{"compound": "Ra2Ti3Ta4O18", "space_group": "P21/c", "method": "DFT-HSE06", "calculated minimum direct energy gap [eV]": 4.61}
{"compound": "AlB2-type titanium diboride (101̄1) surface", "method": "DFT-PBEsol", "vacuum work function [eV]": 4.58, "observed": "TiB2 (P6/mmm): work function 4.19 eV"}